Calculated properties

r2SCAN molecular dynamics predicts that a recoiling N atom in Si3N4 (β-Si3N4 structure, off the threefold axes, bonded to 3 Si, 182-atom cell at 0 K, kicked about 3° off [11-20], 60° from pointing at a bonded neighbour, on a line that passes 1.4 Å from the N atom 2.5 Å ahead, one trajectory after a recoil of 24.8 eV) has an E_kin of the PKA at 2.43 fs of 22.48 eV, an E_kin of the PKA at 3.66 fs of 20.57 eV, an E_kin of the PKA at 5.58 fs of 17.92 eV, an E_kin of the PKA at 7.63 fs of 15.51 eV, an E_kin of the PKA at 11.4 fs of 10.55 eV and an E_kin of the PKA at 17.85 fs of 7.72 eV.